Simulation summary

Li2ZnAl2 (R-3m)
functional: r²SCAN
solar-weighted absorptance of a planar surface: 29 %
LSPR quality factor −ε′/ε″ (λ = 250 nm): 2.57
reflectance at 250 nm: 79 %
luminous transmittance in daylight (10 nm film): 14 %
variation of reflectance R with polarisation at 250 nm: 6 points

orthorhombic CaMg4Hg (Cmcm)
functional: r²SCAN
solar-weighted absorptance of a planar surface: 23 %
LSPR quality factor −ε′/ε″ (λ = 300 nm): 1.49
reflectance at 300 nm: 66 %
luminous transmittance in daylight (10 nm film): 26 %
variation of reflectance R with polarisation at 300 nm: 12 points

trigonal Li2Pt3Cd7 (P-3m1)
functional: r²SCAN
solar-weighted absorptance of a planar surface: 23 %
LSPR quality factor −ε′/ε″ (λ = 633 nm): 2.45
reflectance at 633 nm: 82 %
luminous transmittance in daylight (10 nm film): 53 %
variation of reflectance R with polarisation at 633 nm: 0 points
ratio of the two largest principal plasma energies (smaller/larger): 1

rhombohedral PbHf2N3 (R-3m)
functional: r2SCAN+rVV10
solar-weighted absorptance of a planar surface: 61 %
LSPR quality factor −ε′/ε″ (λ = 633 nm): 0.00
reflectance at 633 nm: 33 %

CsCl-type YAu
functional: r²SCAN
solar-weighted absorptance of a planar surface: 38 %
LSPR quality factor −ε′/ε″ (λ = 633 nm): 0.52
reflectance at 633 nm: 48 %
luminous transmittance in daylight (10 nm film): 53 %

tetragonal SrPtHg8 (P4/mmm)
functional: r²SCAN
solar-weighted absorptance of a planar surface: 34 %
LSPR quality factor −ε′/ε″ (λ = 633 nm): 0.79
reflectance at 633 nm: 67 %
luminous transmittance in daylight (10 nm film): 32 %

LiMgGa (Cmcm)
functional: r²SCAN
solar-weighted absorptance of a planar surface: 31 %
LSPR quality factor −ε′/ε″ (λ = 250 nm): 2.41
reflectance at 250 nm: 78 %
luminous transmittance in daylight (10 nm film): 17 %

SrMg6Si4 (R-3c)
functional: r²SCAN
solar-weighted absorptance of a planar surface: 41 %
LSPR quality factor −ε′/ε″ (λ = 350 nm): 0.65
reflectance at 350 nm: 64 %
luminous transmittance in daylight (10 nm film): 20 %
variation of reflectance R with polarisation at 350 nm: 6 points
ratio of the two largest principal plasma energies (smaller/larger): 1

trigonal ZrTa5C3 (P31m)
functional: r²SCAN
solar-weighted absorptance of a planar surface: 48 %
LSPR quality factor −ε′/ε″ (λ = 450 nm): 0.00
reflectance at 450 nm: 45 %
variation of reflectance R with polarisation at 450 nm: 2 points

tetragonal BaW2P2 (I4/mmm)
functional: r²SCAN
solar-weighted absorptance of a planar surface: 56 %
LSPR quality factor −ε′/ε″ (λ = 633 nm): 0.00
reflectance at 633 nm: 43 %

monoclinic Mg5Ga3 (C2/m)
functional: r²SCAN
solar-weighted absorptance of a planar surface: 20 %
LSPR quality factor −ε′/ε″ (λ = 633 nm): 1.02
reflectance at 633 nm: 78 %
luminous transmittance in daylight (10 nm film): 16 %
variation of reflectance R with polarisation at 633 nm: 2 points
ratio of the two largest principal plasma energies (smaller/larger): 0.84

tetragonal Mg6PdPt (P4/mmm)
functional: r²SCAN
solar-weighted absorptance of a planar surface: 27 %
LSPR quality factor −ε′/ε″ (λ = 633 nm): 0.09
reflectance at 633 nm: 42 %
luminous transmittance in daylight (10 nm film): 28 %

hexagonal SrGaSi (P-6m2)
functional: r²SCAN
solar-weighted absorptance of a planar surface: 57 %
LSPR quality factor −ε′/ε″ (λ = 555 nm): 0.00
reflectance at 555 nm: 36 %
luminous transmittance in daylight (10 nm film): 37 %
variation of reflectance R with polarisation at 555 nm: 19 points
ratio of the two largest principal plasma energies (smaller/larger): 1

trigonal ZrCl (P-3m1)
functional: r2SCAN+rVV10
solar-weighted absorptance of a planar surface: 59 %
LSPR quality factor −ε′/ε″ (λ = 1550 nm): 0.00
reflectance at 1550 nm: 35 %
variation of reflectance R with polarisation at 1550 nm: 10 points

Cs4PtAu3 (P2/m)
functional: r2SCAN+rVV10
solar-weighted absorptance of a planar surface: 65 %
LSPR quality factor −ε′/ε″ (λ = 1064 nm): 0.99
reflectance at 1064 nm: 38 %
luminous transmittance in daylight (10 nm film): 72 %
variation of reflectance R with polarisation at 1064 nm: 70 points

tetragonal Mg2Au2Al (I4mm)
functional: r²SCAN
solar-weighted absorptance of a planar surface: 20 %
LSPR quality factor −ε′/ε″ (λ = 350 nm): 1.39
reflectance at 350 nm: 69 %
luminous transmittance in daylight (10 nm film): 21 %
variation of reflectance R with polarisation at 350 nm: 0 points
ratio of the two largest principal plasma energies (smaller/larger): 1